## amorphous InGaZnO4 with a low mass density of 5.53 g cm⁻³, Ga atom (bonded to 4 O; to 5 O without the defect; 2.21 Å from the defect) at an O vacancy (charge +2; the missing O was bonded to 1 In, 2 Ga and 1 Zn; nearest metals Ga at 2.1 Å, Ga at 2.2 Å, In at 2.5 Å, Zn at 2.8 Å and Ga at 3.7 Å)
DFT-r2SCAN results
remark: such values missed their lab check; a learned potential made the glass; the sign means little, as η is near 1
quadrupole coupling C_Q of ⁷¹Ga: 14.4 MHz
field-gradient asymmetry η: 0.92

## am-Ga2O3, Ga atom (bonded to 5 O; 2.88 Å from the defect) at interstitial H (charge +1; as a hydroxyl; nearest metals Ga at 2.2 Å, Ga at 2.3 Å, Ga at 2.6 Å, Ga at 2.9 Å and Ga at 2.9 Å)
LAK on r²SCAN geometries results
remark: such values missed their lab check; a learned potential made the glass; includes a lasting rearrangement of the glass
quadrupole coupling C_Q of ⁷¹Ga: -18.0 MHz

## amorphous oxide of Ga and Zn in the atomic ratio 2:1, Ga atom (bonded to 5 O; 3.87 Å from the defect) at an O vacancy holding one H (charge -1; as H on metal; the missing O was bonded to 2 Ga and 2 Zn; nearest metals Ga at 1.1 Å, Ga at 1.7 Å, Zn at 2.5 Å, Ga at 3.2 Å and Zn at 3.4 Å)
LAK on r²SCAN geometries results
remark: such values missed their lab check; a learned potential made the glass; metals trap two of the electrons, and in HSE06 such forms are almost never as stable as charge +1; includes a lasting rearrangement of the glass; the sign means little, as η is near 1
quadrupole coupling C_Q of ⁷¹Ga: 4.7 MHz